First-principles data

Zn<sub>4</sub>SSe<sub>3</sub> (#156) was studied in DFT (PBEsol), where its formation energy from the elements equals -0.69 eV atom⁻¹.
Within DFT (r2SCAN), ZrMo<sub>6</sub>P<sub>4</sub> (#187) is found to have a formation energy from the elements of -0.61 eV atom⁻¹.
C<sub>8</sub>H<sub>4</sub>P<sub>2</sub> (#14) was studied in DFT (LDA) (remark: doubtful: it includes the strain energy of another functional's geometry), where its formation energy from the elements equals 0.40 eV atom⁻¹.
Cu<sub>3</sub>NbSeTe<sub>3</sub> (#160) was studied in MACE-MPA-0+D3(BJ) (machine-learned potential), where its formation energy from the elements equals -0.26 eV atom⁻¹.
Within PET-MAD-S 1.6 (machine-learned potential), Mo2S8TiW (Imm2, no. 44) (remark: doubtful: it includes the strain energy of another functional's geometry) is found to have a formation energy from the elements of -1.05 eV atom⁻¹.
Within GAM, TaWCo<sub>3</sub> (#9) (remark: doubtful: it includes the strain energy of another functional's geometry) is found to have a formation energy from the elements of 0.20 eV atom⁻¹.
Within MS2, TlSbSeTe (#160) (remark: doubtful: it includes the strain energy of another functional's geometry) is found to have a formation energy from the elements of -0.23 eV atom⁻¹.
Within DFT (PBEsol), AgCo4MnSe8 (F-43m) is found to have a formation energy from the elements of -0.32 eV atom⁻¹.